First-principles data

1. β-MoGe₂, Sb replacing Ge (SbGe), 1 out of 18: vdW-DF3-opt1 (remark: doubtful: it includes the strain energy of another functional's geometry) substitution energy 0.98 eV
2. SnGe2Si5 [Pm]: r²SCAN a-axis length 6.905 Å, b 3.982 Å, cell parameter along the c axis 6.917 Å
3. monoclinic CaMgPO₄F [C2/c], neutral P vacancy (VP), 48-atom supercell, elemental reference states: PET-OMat-S+D3(BJ) (machine-learned potential) defect formation energy 12.77 eV
4. trigonal Ni₂In₃ [P3̄m1], Re replacing Ni (ReNi), 1 out of 12: PET-OMat-S (machine-learned potential) substitution energy 2.21 eV
5. cubic TiAl₃: r²SCAN+rVV10 mean density of states in a window of roughly ±0.4 eV centred on EF 0.515 states/eV per atom
6. tetragonal Y₂TiPd₉ [P4/mmm], neutral Y interstitial (Yᵢ), calculated in a cell of 24 atoms: PBEsol (remark: doubtful: the cell's symmetry or starting geometry may have kept it from a lower structure) mean density of states in a window of roughly ±0.4 eV centred on EF 0.333 states/eV per atom
7. monoclinic Y₂Si₂O₇ [P2₁/m], Lu replacing Y (LuY), 1 out of 8: GAM (remark: doubtful: it includes the strain energy of another functional's geometry) substitution energy 0.26 eV
8. orthorhombic Cu₂MnGeS₄, neutral interstitial H atom (Hᵢ), calculated in a cell of 32 atoms: LDA net μ_spin per cell 19 μB, largest local magnetic moment (spin contribution) 4.002 μB
9. rhombohedral CoCu₅Sn₆ [R3̄]: PBEsol calculated bandgap energy 0.00 eV
10. tetragonal TiPd₂ [I4/mmm], Zr replacing Ti (ZrTi), 1 out of 9: N12 mean density of states in a window of roughly ±0.4 eV centred on EF 0.661 states/eV per atom
11. tetragonal HfNb₂Mo(1 1 0) surface [P4/mmm], 9.1 Å slab: PBEsol mean density of states in a window of roughly ±0.2 eV centred on EF 1.017 states/eV per atom
12. hexagonal Y₃NiCu₂Al₃(101̄0) surface [P6̄2m], 6.0 Å slab: PBEsol (remark: doubtful) mean density of states in a window of roughly ±0.2 eV centred on EF 0.964 states/eV per atom
13. Zn3SeTe2 [Cc]: LDA (remark: doubtful: it includes the strain energy of another functional's geometry) formation energy per atom -0.48 eV per atom
14. tetragonal RaBe₂P₂(1 0 0) surface [I4/mmm], 7.5 Å slab: HSE06 surface formation energy 0.72 J/m^2
15. tetragonal BaCa(1 1 0) surface [P4/nmm], 9.9 Å slab: PBEsol mean density of states in a window of roughly ±0.2 eV centred on EF 1.358 states/eV per atom
16. monoclinic In₅Al₃N₈ [Pm], neutral In vacancy (VIn) (site 1 of 4), calculated in a cell of 32 atoms: HSE06 calculated width of the largest electronic gap close to EF 1.063 eV, calculated highest occupied to lowest unoccupied eigenvalue gap 1.063 eV, net μ_spin per cell 3 μB, largest local magnetic moment (spin contribution) 0.691 μB